Simulation summary

double perovskite MgLa2GeO6, +3% strain along [11-20], no Poisson relaxation; PBEsol (remark: without LO-TO splitting); ω_max(Γ) 672 cm-1
CsLiMgS2 (space group C2/m); PBEsol; calculated band-gap energy 3.18 eV
Li3BrICl (space group Cc), +1.5% biaxial strain in the (100) plane; evGW@r2SCAN; calculated band-gap energy 7.60 eV
bismuth oxide fluoride (space group P63mc, No. 186); SevenNet-l3i5+D3(BJ) (machine-learned potential); formation energy per atom -1.84 eV/atom
In3Ga2AsBi4 (space group Imm2, No. 44); PBEsol; formation energy per atom 0.03 eV/atom
ScAlO3 (space group R3c); LDA; effective mass of electrons 2.64 m_0
RbNa2SbO4 (space group I-42m); LDA; mean atomic volume 16.0 Å³ per atom
PdAg3Zn4 (space group P4/mmm, No. 123); PBEsol; density of states N(E) averaged over approximately EF ± 0.2 eV 0.285 states/eV per atom; single-crystal elastic constant C11 128.0 GPa; single-crystal elastic constant C12 120.0 GPa; single-crystal elastic constant C13 123.8 GPa; single-crystal elastic constant C33 123.4 GPa; single-crystal elastic constant C44 74.98 GPa
Cu2HgGeTe2SSe (space group Cm, No. 8); r2SCAN; shortest Ge nearest-neighbour distance 2.289 Å; maximum first-shell bond length around germanium 2.602 Å
MoP2 (space group Cmc21); r2SCAN; mean atomic volume 14.8 Å³ per atom
InAl3SbAs3 (space group P3m1), +1.5% biaxial strain in the (10-10) plane; N12; mean atomic volume 25.7 Å³ per atom
scheelite-type lanthanum arsenate, at a pressure of 1.5 GPa; r2SCAN; calculated min. direct gap 5.008 eV
BaCu2Si (space group P63/mmc, No. 194); PET-MAD-S 1.6 (machine-learned potential); bulk modulus K 68 GPa
TiAgAl2 (space group P4mm, No. 99); OFR2; density of states N(E) averaged over approximately EF ± 0.2 eV 0.504 states/eV per atom; Fermi-surface average of vF 4.017 10⁵ m/s
ordered Zn0.5Hg0.5SiO3 (space group R3, No. 146); PBEsol; Debye temperature from elastic wave velocities 638.0 K
LuTiNO2 (space group I212121); r2SCAN; mean atomic volume 11.3 Å³ per atom
VRuAuZn (space group F-43m); optB88-vdW+SOC; density of states N(E) averaged over approximately EF ± 0.2 eV 1.149 states/eV per atom; highest spin magnetic moment among all atomic sites 1.109 Bohr magnetons; maximum absolute local orbital moment 0.023 Bohr magnetons
HgTl2Cl2 (space group I4/mmm, No. 139); PBEsol; single-crystal elastic constant C44 -4.45 GPa
1T-HfSe2 (space group P-3m1); PET-OMat-S+D3(BJ) (machine-learned potential) (remark: without LO-TO splitting); ω_max(Γ) 221 cm-1
CsLi2TeCl (space group I4mm, No. 107); PBEsol; directional harmonic mean hole mass ⟨1/mh*⟩⁻¹ 1.019 m_0; Voigt–Reuss–Hill shear modulus 6.83 GPa; Hill-averaged Young's modulus 17.61 GPa; single-crystal elastic constant C11 35.05 GPa; single-crystal elastic constant C12 3.30 GPa
GeHfO3 (space group R3m); r2SCAN (remark: without LO-TO splitting); ω_max(Γ) 668 cm-1
Pt2B (space group P63/mmc, No. 194); r2SCAN; a 2.926 Å; unit cell dimension c 10.35 Å; calculated density 17.36 g cm⁻³; average nearest-neighbour interatomic distance 2.184 Å; shortest B nearest-neighbour distance 2.184 Å; maximum first-shell bond length around boron 2.184 Å
PbGe2Si2 (space group R3m, No. 160); PET-OMAD-S (machine-learned potential) (remark: without LO-TO splitting); ω_max(Γ) 366 cm-1
nickel trialuminide (space group C2/m, No. 12), +2% strain along [100], no Poisson relaxation; PET-OMAD-S (machine-learned potential) (remark: without LO-TO splitting); ω_max(Γ) 384 cm-1